First-principles data

* underdense amorphous InGaZnO4 of density 5.53 g/cm³, O atom (bonded to 3 In and 1 Zn; 3.20 Å from the defect) at an O vacancy holding two H (charge 0; as two H on metals; the missing O was bonded to 1 In, 1 Ga and 1 Zn; nearest metals Zn at 2.6 Å, In at 2.6 Å, Ga at 2.7 Å, Zn at 2.9 Å and Zn at 3.2 Å): HSE06 on r²SCAN geometries (remark: such values missed their lab check; a learned potential made the glass) ¹⁷O quadrupolar coupling constant C_Q -2.17 MHz
* alpha-quartz SiO2 (space group P3_221, #154), (S_O–Mg_Si) defect complex, charge +2: r²SCAN (remark: such values missed their lab check) ΔE_B(O 1s) w.r.t. perfect bulk (initial-state approx., 1 atom, 1.3 Å from defect center) 3.48 eV, ΔE_B(O 1s) w.r.t. perfect bulk (initial-state approx., 1 atom, 1.6 Å from defect center) 3.50 eV, ΔE_B(O 1s) w.r.t. perfect bulk (initial-state approx., 1 atom, 1.8 Å from defect center) -0.12 eV, ΔE_B(Si 2p) w.r.t. perfect bulk (initial-state approx., 1 atom, 2.7 Å from defect center) 2.30 eV, ΔE_B(Si 2p) w.r.t. perfect bulk (initial-state approx., 1 atom, 3.0 Å from defect center) 1.93 eV, ΔE_B(Si 2p) w.r.t. perfect bulk (initial-state approx., 1 atom, 3.1 Å from defect center) 2.16 eV